Task: estimate the B3LYP-D4/C-PCM result for the second transition state in the aqueous cleavage of the Sn-O bond of Sn(OH)2F-OSn(OH)3 (a cluster model of SnO2) by H2O2 (keeping its O-O bond) (3 further explicit waters, etchant at 1 mol/L, a path on which the metal first binds the new group; at this point: H transfer).
Answer: Sn–O distance to the leaving group 2.111 Å and imaginary frequency magnitude 444 cm⁻¹

Q: What does ωB97X-D3(BJ) give for gaseous Sn(dmae)2⁺ (doublet, cation of: bis(2-dimethylaminoethoxo)tin)?
A: The distance between the central Sn atom and a coordinating O atom is 1.975 Å, the distance between the central Sn atom and a coordinating N atom is 2.291 Å, the angle N-Sn-N is 166 °, the minimum N-Sn-O angle is 82 °, the maximum bond angle θ(N-Sn-O) is 90 ° and the angle O-Sn-O is 108 °.

Task: estimate the B3LYP-D4/C-PCM result for the intermediate in the aqueous cleavage of the Sn-O bond of Sn(OH)3-OSn(OH)2CH3 (a cluster model of a tin-oxo resist) by HF with H3O⁺ (3 further explicit waters, etchant at 1 mol/L, its parts already together, a path on which the metal first binds the new group; at this point: with the bond whole and a new group other than water on the metal).
Answer: Sn–O distance to the leaving group 2.141 Å, Sn–F distance to the incoming group 2.018 Å and angle of the new bond relative to the bond to the leaving group 171 °

Task: estimate the B3LYP-D4/C-PCM result for the third transition state (TS3) in the mechanism by which H3PO4 breaks the Sn–O bond of Sn(OH)3-OSn(OH)3 (a cluster representing SnO2) in water (no further explicit waters, etchant at 1 mol/L, a path on which the metal first binds the new group; at this point: Sn-O breaks).
Answer: Sn–O distance to the leaving group 2.191 Å and imaginary frequency magnitude 59 cm⁻¹